Task: estimate the EAM (force field) result for the NiFeTi<sub>4</sub>(010) surface (#65) (thickness t = 14.3 Å).
Answer: γ<sub>surf</sub> 1.61 J/m²

Task: estimate the DFT-PBEsol result for the PtYbGe(010) surface (#62) (thickness t = 4.4 Å).
Answer: γ<sub>surf</sub> 1.33 J/m²

Task: estimate the DFT (LDA) result for TaZrHfTe<sub>6</sub> (#8) (remark: doubtful: it includes the strain energy of another functional's geometry).
Answer: E<sub>form</sub> -0.64 eV/atom

Q: What does DFT-PBEsol give for a neutral helium interstitial defect (He<sub>i</sub>) in Ga<sub>2</sub>SnO<sub>4</sub> (#40) (supercell of 42 atoms)?
A: The theoretical widest DOS gap near the Fermi level E<sub>F</sub> is 2.845 eV and the theoretical highest occupied to lowest unoccupied eigenvalue gap is 2.845 eV.

Q: What does MACE-MPA-0 (machine-learned potential) give for a neutral O vacancy in Ba7Bi3O2 (I4/mmm) (24-atom cell, from the pure elements)?
A: The ΔE<sub>f</sub> is 5.90 eV.

Q: What does DFT-HSE06 give for a (110) slab of NbTi (thickness ≈ 14 Å)?
A: The workfunction is 4.70 eV.

Task: estimate the DFT-r2SCAN result for Sn<sub>4</sub>Se<sub>4</sub>S (#8).
Answer: mass per unit volume 5.620 g/cm3, ⟨d<sub>NN</sub>⟩ 2.771 Å, lattice constant a 12.95 Å, cell length b 5.795 Å, c lattice constant 9.108 Å and cell angle beta (conventional cell) 134.6 °

Q: What does DFT-PBEsol give for a (0001) slab of Nb<sub>2</sub>Ta<sub>2</sub>Hf (approximately 10 Å thick, indexed in the unit cell of the ordered structure)?
A: The average DOS within approximately ±0.2 eV of the Fermi level is 1.429 states/eV per atom.

Task: estimate the SG4 result for Au2AgZn (P4/mmm).
Answer: average DOS within approximately ±0.4 eV of the Fermi level 0.264 states/eV per atom

Q: What does DFT-HSE06 give for PbZrO<sub>3</sub> (lead zirconate) (#14)?
A: The theoretical widest DOS gap near the Fermi level E<sub>F</sub> is 3.966 eV and the theoretical highest occupied to lowest unoccupied eigenvalue gap is 3.966 eV.

Task: estimate the DFT-r2SCAN result for neutral antisite gold on the tin sublattice (AuSn) in Sn<sub>2</sub>AuPd<sub>9</sub> (#123) (supercell of 24 atoms).
Answer: average nearest-neighbor outward relaxation at the defect site 0.009 Å and maximum host-atom displacement 0.024 Å

Q: What does HISS give for CdK<sub>2</sub>Cl<sub>4</sub> (#12)?
A: The theoretical energy band gap is 5.64 eV.

Q: What does B3LYP give for Al<sub>2</sub>GaInN<sub>4</sub> (#38)?
A: The theoretical widest DOS gap near the Fermi level E<sub>F</sub> is 3.353 eV and the theoretical highest occupied to lowest unoccupied eigenvalue gap is 3.353 eV.

Task: estimate the DFT-PBEsol result for a (100) slab of MnGe<sub>4</sub>Se<sub>5</sub> (roughly 9 Å in thickness, outermost Ge sites occupied by Sn).
Answer: electron affinity (EA) 3.54 eV

Task: estimate the HSE12s result for Au substituting for Pd (site 2 of 2) in CaPd6In6 (Immm) (16.7% Au).
Answer: average DOS within approximately ±0.4 eV of the Fermi level 0.401 states/eV per atom

Task: estimate the DFT-r2SCAN result for the (10-10) surface of Ta5Mo (P-3m1) (15.9 Å film).
Answer: average DOS within approximately ±0.2 eV of the Fermi level 1.135 states/eV per atom